r2SCAN+rVV10 run on Ge(111):H (1 H per top Ge), etch step (*Ge)3GeH + CF2(g) → (*Ge)2GeH-CF2-*Ge (CF2 inserting into the Ge-Ge back bond), 1.25 nm² cell finished: length of the new Ge-C bond in the product (shorter of two) = 1.94 Å, length of the new Ge-C bond in the product (longer of two) = 2.05 Å